ScInAl2N4 [R-3m], -3.6% biaxial strain in the (0001) plane, other dimensions held; r2SCAN; energy relative to the unstrained cell 53.99 meV/atom; mean in-plane stress, positive in tension -25.36 GPa